Computed values

Ga6 In5 Sn1 (C2/m, #12) | r2SCAN meta-GGA | electronic DOS at the Fermi energy 0.39 per eV per atom
In1 Se5 Y7 (Cmcm, #63) | r2SCAN+rVV10 | electronic DOS at the Fermi energy 0.57 per eV per atom
LaZr2 (Cmcm) | r2SCAN meta-GGA | electronic DOS at the Fermi energy 0.64 per eV per atom
Ag1 Ga1 La6 (I4/mmm, #139) | r2SCAN meta-GGA | electronic DOS at the Fermi energy 0.82 per eV per atom
CsCl-type SrCd | r2SCAN meta-GGA | electronic DOS at the Fermi energy 0.69 per eV per atom
As2 Ca1 Zr1 (R-3m, #166) | r2SCAN meta-GGA | electronic DOS at the Fermi energy 0.12 per eV per atom
Ge1 Rh3 Zr2 (P6_3/mmc, #194) | r2SCAN meta-GGA | electronic DOS at the Fermi energy 0.60 per eV per atom
Sn1 Ta2 Zr1 (Cmcm, #63) | r2SCAN meta-GGA | electronic DOS at the Fermi energy 0.59 per eV per atom
In5 Pd2 Ti4 (P2/m, #10) | r2SCAN meta-GGA | electronic DOS at the Fermi energy 0.33 per eV per atom
Np1 Pt3 (P6_3/mmc, #194) | r2SCAN meta-GGA | electronic DOS at the Fermi energy 0.33 per eV per atom
Ge1 La3 Rh1 (Pnma, #62) | r2SCAN meta-GGA | electronic DOS at the Fermi energy 0.84 per eV per atom
La3 Mg4 (I4/mmm, #139) | r2SCAN meta-GGA | electronic DOS at the Fermi energy 0.94 per eV per atom